Computed values

At the r2SCAN+rVV10 level, Na2Si2S5 (Cmcm) shows an enthalpy of formation of -1.1 eV atom⁻¹.